DFT results

optB86b-vdW gives Ge₂Te₃ (space group P3̄m1) a computed band gap of 0.00 eV. r²SCAN gives Mg₃B₁₇N₁₄ (space group P6̄m2) a computed band gap of 0.00 eV. HSE gives TaPtGa (space group F4̄3m) a computed band gap of 1.65 eV. r²SCAN gives Mo5GeB2 (space group I4/mcm) a computed band gap of 0.00 eV. HSE predicts that pyrochlore Sc₂Ge₂O₇ has a computed band gap of 5.63 eV. HSE gives Pb₂ZrO₆ (space group Pbcn) a computed band gap of 2.32 eV. r²SCAN gives CoCu₆Ga₃ (space group P4/mmm) a computed band gap of 0.00 eV. r²SCAN gives Ba₂Nb₂O₅ (space group P4/mmm) a computed band gap of 0.00 eV. rev-vdW-DF2 gives Zr₇Se₁₂ (space group P3̄1m) a computed band gap of 0.00 eV. HSE predicts that Hg2Be9Te9 (space group P3m1) has a computed band gap of 1.38 eV. r2SCAN+rVV10 gives BaSr₃Zn₄Sn₁₉ (space group R3) a computed band gap of 0.14 eV. HSE gives Cs3TlCu4Ge4Se12 (space group P4cc) a computed band gap of 2.26 eV.